Relaxed structures from a DFT study of Al on Mg's site next to B on Mg's site in MgO (Fm-3m)

They can include metastable forms, forms that only their symmetry keeps from distorting, and reference structures, such as a clean host or a free molecule. Many lattices were held, and may come from another functional. Learned potentials proposed many of the starting structures, and made any amorphous part.

A supercell with the defect (1 Al, 1 B, 78 Mg and 80 O atoms, charge +1, net moment 1 μB), relaxed in HSE06:
160
Lattice="4.2038 8.4076 -8.4076 8.4076 8.4076 4.2038 8.4076 -8.4076 4.2038" pbc="T T T"
Mg 4.209 8.404 -8.389
Mg 4.244 6.239 -6.3
Mg 8.338 6.317 -6.313
Mg 6.294 8.455 -6.295
O 6.304 6.47 -6.152
Mg 4.245 4.208 -4.269
Al 6.298 6.255 -4.255
O 8.388 2.121 -4.225
Mg 10.506 2.103 -4.199
Mg 8.337 4.196 -4.195
O 10.452 4.212 -4.242
O 4.336 6.305 -4.203
O 8.273 6.287 -4.221
Mg 10.504 6.299 -4.213
O 6.306 8.314 -4.176
Mg 8.399 8.412 -4.205
O 10.495 8.389 -4.207
Mg 12.601 8.407 -4.202
O 8.39 10.501 -4.204
Mg 10.497 10.511 -4.2
O 10.479 12.61 -4.215
O 12.65 14.689 -4.175
Mg 12.592 12.599 -4.117
O 6.304 4.358 -4.038
B 15.117 12.207 -2.505
O 6.311 6.329 -2.186
O 14.819 10.739 -2.202
O 16.591 12.508 -2.204
Mg 6.299 0.019 -2.109
O 8.395 0.012 -2.104
Mg 10.512 -0.006 -2.103
O 12.597 0.015 -2.099
O 2.108 2.098 -2.106
Mg 4.207 2.119 -2.104
O 6.307 2.114 -2.1
Mg 8.402 2.108 -2.095
O 10.499 2.107 -2.108
Mg 12.601 2.103 -2.106
O 14.708 2.107 -2.09
O 4.194 4.209 -2.084
Mg 6.296 4.216 -2.052
O 8.417 4.209 -2.083
Mg 10.495 4.204 -2.108
O 12.597 4.206 -2.113
Mg 14.71 4.203 -2.105
O 16.81 4.205 -2.103
Mg 8.403 6.303 -2.093
O 10.5 6.309 -2.122
Mg 12.605 6.305 -2.109
O 14.711 6.298 -2.108
Mg 16.823 6.294 -2.096
Mg 14.718 8.348 -2.111
Mg 6.31 8.398 -2.103
O 8.408 8.394 -2.103
Mg 10.509 8.415 -2.103
O 12.642 8.443 -2.111
Mg 8.405 10.498 -2.102
O 10.482 10.489 -2.104
Mg 12.59 10.592 -2.112
Mg 10.453 12.619 -2.094
O 12.415 12.614 -2.098
O 10.493 -4.192 0.019
Mg 6.296 -2.092 0.003
O 8.388 -2.1 0.009
Mg 10.491 -2.111 -0.009
O 2.105 0.001 0.01
Mg 4.201 0.012 0.005
O 6.299 -0.001 0.004
Mg 8.399 0.001 0.001
O 10.515 -0.013 0.003
Mg 12.615 -0.005 -0.012
Mg 2.104 2.106 -0.003
O 4.206 2.107 0.004
Mg 6.305 2.102 0.008
O 8.41 2.103 0.01
Mg 10.51 2.093 -0.011
O 12.619 2.095 -0.002
Mg 14.713 2.113 0.002
Mg 4.199 4.202 0.007
O 6.317 4.218 0.016
Mg 8.416 4.202 0.008
O 10.517 4.203 -0.005
Mg 12.613 4.205 -0.014
O 14.705 4.208 -0.002
Mg 16.807 4.206 -0.006
Mg 6.317 6.306 0.023
O 8.413 6.3 0.008
Mg 10.514 6.31 -0.003
O 12.609 6.313 -0.008
Mg 14.707 6.309 0
O 16.803 6.313 0.001
Mg 18.915 6.3 0.021
Mg 8.421 8.401 0.005
O 10.521 8.404 0.004
Mg 12.622 8.43 -0.011
Mg 16.807 8.411 0.006
O 18.914 8.408 -0.004
O 14.715 8.45 -0.039
Mg 10.513 10.52 -0.004
O 12.648 10.534 -0.025
Mg 14.718 10.601 -0.003
Mg 10.52 4.194 2.048
Mg 6.356 -4.216 2.093
O 8.406 -4.203 2.106
Mg 10.521 -4.206 2.094
O 6.248 -2.139 2.111
Mg 8.407 -2.102 2.101
O 10.518 -2.101 2.09
Mg 12.619 -2.115 2.101
O 4.211 0.016 2.106
Mg 6.292 0 2.103
O 8.402 -0.007 2.107
Mg 10.511 -0.02 2.085
O 12.61 -0.012 2.094
Mg 4.207 2.109 2.102
O 6.31 2.106 2.108
Mg 8.4 2.102 2.109
O 10.516 2.105 2.099
Mg 12.626 2.08 2.085
O 14.717 2.093 2.091
Mg 6.311 4.204 2.12
O 8.449 4.198 2.147
O 12.605 4.198 2.099
Mg 14.723 4.206 2.087
O 16.795 4.206 2.105
O 6.319 6.302 2.118
Mg 8.428 6.292 2.131
O 10.52 6.269 2.143
Mg 12.605 6.318 2.102
O 14.699 6.313 2.101
Mg 16.802 6.319 2.104
O 18.896 6.327 2.116
O 8.418 8.396 2.113
Mg 10.517 8.402 2.115
O 12.614 8.413 2.099
Mg 10.522 2.029 4.135
Mg 12.68 4.184 4.134
O 8.402 -6.299 4.201
Mg 8.41 -4.205 4.202
O 10.504 -4.203 4.205
O 8.4 -2.104 4.198
Mg 10.512 -2.115 4.194
O 12.626 -2.104 4.202
O 10.514 -0.009 4.209
Mg 12.628 -0.021 4.187
O 14.725 -0.018 4.205
O 8.422 2.099 4.208
O 12.639 2.071 4.176
Mg 14.732 2.08 4.189
O 16.813 2.096 4.207
O 14.711 4.198 4.212
Mg 16.817 4.203 4.207
O 12.592 6.288 4.222
Mg 10.516 6.304 4.296
O 10.616 4.102 4.434
O 12.606 -0.006 6.299
Mg 14.737 -0.022 6.314
Mg 12.682 2.029 6.287
O 14.717 2.105 6.302
Mg 16.83 2.092 6.308
